According to PBEsol on rescaled r2SCAN geometries, an additional O atom in a-Ni<sub>50</sub>Zr<sub>50</sub> (one supercell, rate-limiting saddle of the lowest-barrier percolating path, Ni at 1.92 Å and Zr at 2.05, 2.09 and 2.45 Å nearby, without ZPE) (remark: not checked against measurements; for H in metallic glasses such barriers are mostly above the measured ones; a learned potential made the glass) has an overall activation barrier per atom for permeation from triplet O<sub>2</sub> in the gas phase of -3.42 eV and an activation barrier for diffusion of 1.56 eV.
According to DD-PBE0 on HSE06 geometries, a Zn-on-In substitution neighboring a Zn-on-In substitution in bixbyite In<sub>2</sub>O<sub>3</sub> (charge -1, spin 1/2, on the In site with 6 O at a mean 2.18 Å and the In site with 6 O at a mean 2.19 Å, about C1 symmetry, nucleus: O with 3 In at 2.15 to 2.21 Å and 1 Zn at 2.25 Å, 2.53 Å from the atom with the most spin) (remark: this charge is never the stable one) has a ¹⁷O isotropic hyperfine coupling constant of -31.0 MHz, a ¹⁷O dipolar hyperfine coupling T (A∥ = a<sub>iso</sub> + 2T) of -30.9 MHz, an oxygen-17 quadrupole coupling constant (QCC) of -3.07 MHz and a spin density integrated over the atom's Voronoi cell of 0.186 electrons.
At the harmonic transition-state theory on rev-vdW-DF2 level, the reaction Hf(NH2)Br3* → Hf(NH)Br3* + H* on Hf/N-terminated HfN(100) (remark: this method missed its lab check on barriers) shows a log10 of the rate constant of the forward reaction in s⁻¹ at 200 °C of 0.1, a log10 of the rate constant of the forward reaction in s⁻¹ at 300 °C of 2.4, a log10 of the rate constant of the forward reaction in s⁻¹ at 400 °C of 4.0 and a log10 of the backward rate constant in site⁻¹ s⁻¹ at 300 °C and unit coverages of -1.5.
According to DD-r2SCAN, a Lu-on-Hf substitution neighboring a Lu-on-Hf substitution in monoclinic HfO<sub>2</sub> (P2<sub>1</sub>/c, no. 14) (total magnetic moment 1 μB for q = +1 and 0 μB for q = 0) (remark: the host also self-traps holes; from an extrapolated curve; such barriers missed their lab check, and real ones can be far lower) has a classical hole capture barrier at charge 0 from the configuration coordinate diagram of 0.01 eV and a Marcus barrier for hole capture in charge state 0 of 0.02 eV.
According to RPBE, Mn grain-boundary diffusion in the Σ = 11 (113)[1-10] symmetric tilt GB of FCC Rh (remark: the same calculation in r2SCAN missed its lab check) has a ΔE<sub>sub</sub> of Mn relative to the most stable Mn state there of 0.00 eV, an energy of the Mn_Rh–V_Rh pair relative to the most stable Mn state there of 1.35 eV and an energy difference between the Mn interstitial or interstitialcy and the most stable state of Mn there of 2.31 eV.
At the r2SCAN+rVV10 level, a Li-on-Cd substitution in ordered Mg<sub>0.75</sub>Cd<sub>0.25</sub>Te (P-43m, no. 215) (alloy with ordered site occupancies) shows a no. of unpaired electrons for defect charge 0 of 1 and a no. of unpaired electrons for defect charge -1 of 0.0.
According to r2SCAN meta-GGA, a Ga atom (bonded to 4 O; 3.06 Å from the defect) at interstitial H (charge -1; as a hydroxyl; nearest metals Zn at 2.5 Å, Ga at 2.5 Å, Ga at 2.6 Å, Zn at 2.9 Å and Ga at 3.1 Å) in amorphous In-Ga-Zn-O (In:Ga:Zn = 1:2:1) (remark: not checked against measurements; a learned potential made the glass; it may ionize in a larger cell; metals trap two of the electrons, and in HSE06 such forms are almost never as stable as charge +1; includes a lasting rearrangement of the glass; without the cell's charged background, about 0.2 eV higher per unit of positive charge; with the core hole its sign may differ) has an initial-state contribution to the Ga 1s binding energy shift from the average over Ga atoms in the defect-free film of -0.47 eV and an initial-state contribution to the Ga 1s binding energy shift, referenced to the same atom with no defect present of -0.39 eV.
According to ωB97M-V/SMD//B3LYP-D4, Ga–P oxidation by Cl<sub>2</sub>(aq) in GaP modeled as the Ga(OH)<sub>2</sub>(H<sub>2</sub>O)-PH<sub>2</sub> cluster (with 3 extra water molecules treated explicitly, 1 mol L⁻¹ etchant, oxidation via a multistep mechanism) (remark: this method missed its lab check; rough, as its top isn't a saddle; the metal has fewer neighbors than in many solids, so may react far more easily than its film; the metal may hold too few waters; ωB97M-V's barriers on metals are below measured ones) has a contribution of the gas-phase electronic energy to Δ‡G at T = 25 °C of -139.2 kJ/mol, a contribution of implicit solvation to the free energy of activation at 25 °C of 77.3 kJ/mol, a zero-point energy contribution to the Gibbs free energy of activation at 25 °C of 7.6 kJ/mol and a thermal enthalpy term ΔH‡_therm of the Gibbs energy of activation at 25 °C of -4.1 kJ/mol.